Cmcm Zr3AlN(010) on Cmcm TlI(010) | r2SCAN+rVV10 | shortest distance across: 2.96 Å | interface dipole: 0.170 eV